Simulation summary

Calculations on AgSnGaF$_6$ (P3) (-3% (0001) biaxial strain) with HSE06+BSE yield a ground-state direct-exciton binding energy of 2.298 eV, a first bright exciton energy E$_X$ of 4.560 eV and an index of refraction n at a wavelength of 589 nm accounting for electron-hole attraction of 1.875.

Measurements on BN (hBN, P63/mmc) at ambient pressure find an exciton binding energy of 149 meV (single crystal, optical absorption and cathodoluminescence). Measurements on BN (zincblende, F-43m) at ambient pressure find a refractive index of 2.117 (nominally at 540-590 nm). Calculations on BN (Fmm2) (under an applied pressure of 1 GPa) with G0W0+BSE yield a ground-state direct-exciton binding energy of 0.709 eV, a first bright exciton energy E$_X$ of 5.861 eV and an index of refraction n at a wavelength of 589 nm accounting for electron-hole attraction of 2.114.

With G0W0+BSE, we obtain for KInCl3 (R3) (+1% biaxial strain in the (0001) plane) a ground-state direct-exciton binding energy of 0.817 eV, a first bright exciton energy E$_X$ of 4.038 eV and an index of refraction n at a wavelength of 589 nm accounting for electron-hole attraction of 1.839.

Calculations on ScGaAl$_2$N$_4$ (P3m1) (+1% axial strain in the [0001] direction) with HSE06+BSE yield a ground-state direct-exciton binding energy of 0.337 eV, a first bright exciton energy E$_X$ of 3.905 eV and an index of refraction n at a wavelength of 589 nm accounting for electron-hole attraction of 2.421.

Calculations on BaSnV$_2$O$_8$ (P-3m1) with HSE06+BSE yield a ground-state direct-exciton binding energy of 1.766 eV, a first bright exciton energy E$_X$ of 3.840 eV and an index of refraction n at a wavelength of 589 nm accounting for electron-hole attraction of 1.931.

When Sc2Ge2O7 (C2/m) is measured, the refractive index is 1.847. With HSE06+BSE, we obtain for thortveitite-type Sc2Ge2O7 (C2/m) a ground-state direct-exciton binding energy of 0.922 eV, a first bright exciton energy E$_X$ of 5.499 eV and an index of refraction n at a wavelength of 589 nm accounting for electron-hole attraction of 1.955.

Calculations on YAlSbAsO8 (I-4m2) (on the lattice of YScSbAsO8) with HSE06+BSE yield a ground-state direct-exciton binding energy of 0.588 eV.

Calculations on TaO$_2$F (Imma) with HSE06+BSE yield a ground-state direct-exciton binding energy of 0.573 eV, a first bright exciton energy E$_X$ of 3.605 eV and an index of refraction n at a wavelength of 589 nm accounting for electron-hole attraction of 2.118.

With HSE06+BSE, we obtain for Sr$_2$AlNbO$_6$ (I4/m) (+2.4% axial strain in the [110] direction) a ground-state direct-exciton binding energy of 0.655 eV and an index of refraction n at a wavelength of 589 nm accounting for electron-hole attraction of 2.192.

With HSE06+BSE, we obtain for Rb2HfBr6 (I4/m) a ground-state direct-exciton binding energy of 1.276 eV, a first bright exciton energy E$_X$ of 3.501 eV and an index of refraction n at a wavelength of 589 nm accounting for electron-hole attraction of 2.087.

Calculations on MgB$_2$SeS$_3$ (Cm) (ε$_{biax}$ = +2.25% in the (100) plane, all other strains zero) with HSE06+BSE yield a ground-state direct-exciton binding energy of 0.287 eV and an index of refraction n at a wavelength of 589 nm accounting for electron-hole attraction of 2.438.

Calculations on K$_3$NaH$_2$O$_2$Cl$_2$ (Pm) with HSE06+BSE yield a ground-state direct-exciton binding energy of 1.254 eV, a first bright exciton energy E$_X$ of 4.177 eV and an index of refraction n at a wavelength of 589 nm accounting for electron-hole attraction of 1.687.

With HSE06+BSE, we obtain for YScSbAsO$_8$ (I-4m2) a ground-state direct-exciton binding energy of 0.942 eV, a first bright exciton energy E$_X$ of 4.123 eV and an index of refraction n at a wavelength of 589 nm accounting for electron-hole attraction of 1.989.

Calculations on CsBrF2 (Pnnm) (+0.5% biaxial strain in the (010) plane) with G0W0+BSE yield a ground-state direct-exciton binding energy of 3.878 eV, a first bright exciton energy E$_X$ of 6.165 eV and an index of refraction n at a wavelength of 589 nm accounting for electron-hole attraction of 1.516.

In the lab, Na2TiF6 (P321) shows a refractive index of 1.412 (at 589 nm, least principal value). Calculations on Na$_2$TiF$_6$ (P-31m) with G0W0+BSE yield a ground-state direct-exciton binding energy of 3.865 eV, a first bright exciton energy E$_X$ of 7.245 eV and an index of refraction n at a wavelength of 589 nm accounting for electron-hole attraction of 1.464.

With HSE06+BSE, we obtain for YSF (Pnma) (-3% (001) biaxial strain) a ground-state direct-exciton binding energy of 0.706 eV, a first bright exciton energy E$_X$ of 3.775 eV and an index of refraction n at a wavelength of 589 nm accounting for electron-hole attraction of 2.361.